## substrate-free HfO2 film with a thickness of 10 cation layers, cut parallel to the (110) plane of the polar Pca21 crystal, bulk P ∥ c, clean slab
r2SCAN on r2SCAN+rVV10 geometries results
remark: not checked against measurements
surface energy σ (mean of both faces): 1.83 J/m2
ΔE vs. bulk monoclinic (P21/c): 477.5 meV per cation
parent-crystal ΔE vs. bulk monoclinic (P21/c): 61.7 meV per cation
magnitude of the vacuum-level offset between the two faces: 0.01 eV